Simulation summary

r2SCAN run on Ca2Ag5Zn2 (P4/mmm) finished: interband contribution to ε2 at 3 eV = 2.9, interband contribution to ε2 at 5 eV = 4.1
r2SCAN run on Y₂Ni₅Zn₅ (Pmmm) finished: real dielectric function ε1(633 nm) = -6.5, dielectric loss factor ε″ at 633 nm wavelength = 17
r2SCAN run on ThNi2Sn2 (P4/nmm) finished: interband contribution to ε2 at 3 eV = 12, interband contribution to ε2 at 5 eV = 9.4
r2SCAN run on K₅AmO₆ (C2/m) finished: americium site moment = 2.45 μ_B
r2SCAN run on Sr₂YS₃ (P3̄m1) finished: Sr 4d PDOS at EF (states/eV/Sr atom) = 0.20, Y 4d PDOS at EF (states/eV/Y atom) = 0.81, S 3p PDOS at EF (states/eV/S atom) = 0.036
r2SCAN run on Ag₈SeS₂ (C2/m) finished: unscreened free-electron (Drude) plasma energy = 2.42 eV, lowest of the three principal unscreened plasma energies = 1.53 eV, solar absorptance αs (opaque) = 60 %, light transmittance τv of a 10 nm layer = 40 %, hyperbolic bandwidth = 0.10 eV, average interband dielectric loss factor ε″ over the 800–2500 nm band = 12
r²SCAN+rVV10 run on Li₃AuI₄ (Pmn2₁) finished: ΔHf = -1.0 eV atom⁻¹
r²SCAN+rVV10 run on TlCuTiTe3 (P21/m) finished: elastic modulus c44 = 21.4 GPa, elastic modulus c55 = 18.5 GPa, elastic modulus c66 = 23.1 GPa, elastic modulus c15 = 2.7 GPa, elastic modulus c25 = -1.3 GPa, elastic modulus c35 = 14.3 GPa
r²SCAN+rVV10 shifted to the HSE06 gap run on Ba₆Rh₂AsI₃ (C2/m) finished: refractive index at 21° from [001] at a wavelength of 589 nm = 2.97, refractive index along the b axis at 589 nm = 3.40, index of refraction at 589 nm along a principal axis tilted 39° from a = 3.44
r2SCAN run on DyMnGe (Pnma) finished: reflectance trough wavelength = 620 nm, R_min at the reflectivity dip = 42 %
r2SCAN run on La₂RuIr₃Si₄ (P4̄m2) finished: interband contribution to ε2 at 3 eV = 11, interband contribution to ε2 at 5 eV = 10
r2SCAN run on Zr₂Cu₃ (P4/nmm) finished: ΔHf = -0.1 eV atom⁻¹